DFT results

Calculations on Lu6NiPdSn in Immm with r2SCAN meta-GGA yield a magnetic moment of 0.00 Bohr magnetons per atom.
Calculations on Cs2NiO3 in Cmcm with r2SCAN+U yield a theoretical density of 4.64 g/cm3.
Calculations on NiMn(AsO4)F in C2/c with r2SCAN+U yield a max. atomic moment of 4.23 μ_B, a magnetization of 0.00 T and an energy change from FM to the most stable non-FM ordering of -13 meV per magnetic atom.
Calculations on half-Heusler ThPtSn with r2SCAN+rVV10 yield a calculated band gap of 0.86 eV.